Computed values

Calculations on an In atom (bonded to 6 O; 3.53 Å from the defect) at an O vacancy (charge +2; the missing O was bonded to 3 In; nearest metals In at 2.2 Å, In at 2.4 Å, In at 2.6 Å, In at 3.0 Å and In at 3.4 Å) in amorphous In2O3 with DFT (r2SCAN) (remark: such values missed their lab check, which had only other elements; a learned potential made the glass) yield a QCC C_Q for In-115 of -176 MHz and a η_Q of 0.69. With rev-vdW-DF2, we obtain for MoO* → Mo* + O* on Si-terminated Mo3Si(110) with 14.8 Si/nm² preadsorbed (supercell area of 1.35 nm²) (remark: this method missed its lab check on clean surfaces' barriers; the layer has a lower arrangement that the search missed; the barrier may be too high, as the path starts above the reactants' lowest state; the saddle has no imaginary mode on a rigid slab; a lower path, on which other bonds change too, may exist) a ΔE_TS relative to the clean surface (gas-phase reference for both) of -0.51 eV. Calculations on an O atom (neighbours Ga at 1.81 Å (which has 4 O), Ga at 1.82 Å (4 O), Zn at 2.07 Å (4 O); 3.41 Å from the defect) at an O vacancy (charge 0; the missing O was bonded to 2 Ga and 1 Zn; nearest metals Ga at 1.2 Å, Ga at 1.6 Å, Zn at 2.5 Å, Ga at 3.1 Å and Ga at 3.3 Å) in non-crystalline Ga-Zn oxide of metal composition Ga:Zn = 5:1 with DFT (r2SCAN) (remark: not checked against measurements; a learned potential made the glass; with the core hole its sign may differ) yield an initial-state chemical shift of the O 1s binding energy from its mean in the defect-free film of -0.39 eV and an O 1s BE shift (initial state only, same atom, defective minus pristine) of -0.30 eV. Calculations on a Mo atom (in Cl4Mo; bonded to 4 Cl, and to 5 Cu of the surface) of the adsorbed product of the step MoCl5 → MoCl4* + Cl* on adsorbate-free Cu (110) facet (0.93 nm⁻² coverage) with r2SCAN ΔSCF on r2SCAN+rVV10 geometries (remark: not checked against measurements; the product may have lower forms; about the mean of a spin-split line; less sure for a transition metal in a compound) yield a vacuum-referenced Mo 3d5/2 binding-energy shift from Mo bonded to 6 C in gas-phase molybdenum hexacarbonyl (using the adsorbate-free surface's work function) of -2.24 eV, an initial-state part of the Mo 3d5/2 shift (relative to Mo bonded to 6 C in gaseous hexacarbonylmolybdenum, after adding the adsorbate-free surface's work function) of 0.59 eV and a final-state (screening) part of the Mo 3d5/2 shift (relative to Mo bonded to 6 C in gaseous hexacarbonylmolybdenum, after adding the adsorbate-free surface's work function) of -2.83 eV.